Calculated properties

substitutional rhenium on an zirconium site in a-Ni₅₀Zr₅₀, mean over sites / RPBE on r2SCAN geometries (remark: not checked against measurements; a learned potential made the glass; some hops differ from the host atom's; only 1 site gave a value; sites were chosen for an easy hop of the host's atom) / binding energy to a neighbouring Zr vacancy (positive if they attract): -0.10 eV
amorphous In-Ga oxide (In:Ga = 3:1), In atom (bonded to 6 O; 2.76 Å from the defect) at interstitial H (charge -1; as a hydroxyl; nearest metals Ga at 2.7 Å, Ga at 2.7 Å, In at 2.8 Å, In at 2.8 Å and Ga at 3.2 Å) / HSE06 on r2SCAN geometries (remark: such values missed their lab check, which had only other elements; a learned potential made the glass; metals trap two of the electrons, and in HSE06 such forms are almost never as stable as charge +1; includes a lasting rearrangement of the glass) / quadrupole coupling C_Q of ¹¹⁵In: -207 MHz
silicon-doped tetragonal-phase Hf₀.₂₅Zr₀.₇₅O₂ (P42/nmc), doping level 3.12% of cation sites, stress-free, one quasi-random Zr24Hf7SiO64 cell / r2SCAN+rVV10 (remark: this method missed its lab check) / energy relative to the polar Pca21 phase: -8.2 meV per formula unit
2×1-reconstructed Si(100) slab with both atoms of every dimer singly H-terminated, C atom (in C5H12CuNO; bonded to 3 H and N; one of 2 alike) of the adsorbed product of the step Si-H* + Cu(dmap)2 → Si-Cu(dmap)* + Hdmap (dmap = 1-dimethylamino-2-propoxo), coverage 0.85 per nm² / r2SCAN+rVV10 (remark: the product may have lower forms) / shortest bond length C-H: 1.09 Å / longest bond length C-H: 1.10 Å / bond length C-N: 1.47 Å / height above the adsorbate-free surface's top heavy atom: 3.0 Å